{"compound": "amorphous In-Ga-Zn-O (In:Ga:Zn = 1:3:2)", "system": "12 O atoms (those within 4 Å of the defect) at an O vacancy (charge 0; the missing O was bonded to 1 In and 2 Zn; nearest metals Zn at 1.8 Å, In at 1.8 Å, Zn at 1.8 Å, In at 3.4 Å and In at 3.4 Å)", "method": "r²SCAN", "remark": "not checked against measurements; a learned potential made the glass", "mean initial-state chemical shift in O 1s binding energy with respect to the same sites in the defect-free host [eV]": 0.02}
{"compound": "a-Ga-Zn-O (cation ratio Ga:Zn = 1:1)", "system": "11 O atoms (those within 4 Å of the defect) at interstitial H (charge -1; as H on metal; nearest metals Ga at 1.5 Å, Zn at 2.1 Å, Ga at 2.7 Å, Zn at 2.9 Å and Ga at 3.1 Å)", "method": "r²SCAN", "remark": "not checked against measurements; a learned potential made the glass; usually not the lowest form at this charge; includes a lasting rearrangement of the glass; without the cell's charged background, about 0.2 eV higher per unit of positive charge", "mean initial-state chemical shift in O 1s binding energy with respect to the same sites in the defect-free host [eV]": -0.09}
{"compound": "a-In-Zn-O (cation ratio In:Zn = 2:1)", "system": "12 O atoms (those within 4 Å of the defect) at an O vacancy holding one H (charge +1; as H on metal; the missing O was bonded to 2 In and 1 Zn; nearest metals Zn at 1.8 Å, In at 2.1 Å, In at 2.6 Å, In at 3.7 Å and Zn at 3.8 Å)", "method": "r²SCAN", "remark": "not checked against measurements; a learned potential made the glass; includes a lasting rearrangement of the glass; without the cell's charged background, about 0.2 eV higher per unit of positive charge", "mean initial-state chemical shift in O 1s binding energy with respect to the same sites in the defect-free host [eV]": 0.07}
{"compound": "a-In-Zn-O (cation ratio In:Zn = 1:2)", "system": "10 O atoms (those within 4 Å of the defect) at an O vacancy (charge 0; the missing O was bonded to 3 Zn; nearest metals Zn at 1.5 Å, Zn at 1.7 Å, Zn at 1.7 Å, Zn at 2.9 Å and Zn at 3.2 Å)", "method": "r²SCAN", "remark": "not checked against measurements; a learned potential made the glass", "mean initial-state chemical shift in O 1s binding energy with respect to the same sites in the defect-free host [eV]": -0.01}
{"compound": "a-In-Ga-O (cation ratio In:Ga = 1:2)", "system": "19 non-hydroxyl O atoms (those within 4 Å of the defect) at an O vacancy holding two H (charge +2; as one H on metal and a hydroxyl; the missing O was bonded to 1 In and 2 Ga; nearest metals Ga at 1.9 Å, In at 2.2 Å, Ga at 2.5 Å, Ga at 2.8 Å and Ga at 3.6 Å)", "method": "r²SCAN", "remark": "not checked against measurements; a learned potential made the glass; without the cell's charged background, about 0.2 eV higher per unit of positive charge", "mean initial-state chemical shift in O 1s binding energy with respect to the same sites in the defect-free host [eV]": 0.19}